Calculated properties

compound  case  theory  remark  shortest bond from adsorbate Br to surface Ta [Å]
Br2 on a distorted clean cubic TaN(100) surface  coverage 0.65 per nm², reacted: split into 2 × Br (on Ta), 1 Br-Br bond opened  r²SCAN+rVV10  the thin slab distorts; the surface is metastable, as it has a lower form  2.55